We ran MACE-MPA-0 (machine-learned potential) on Ta2Nb3C5 (space group C2/m) (remark: without LO-TO splitting) and found that its highest-frequency Γ mode without LO–TO splitting is 649 cm^-1.

When CaAl2ZrO6 (space group #155) is calculated with r²SCAN, the E_form is -3.41 eV atom⁻¹.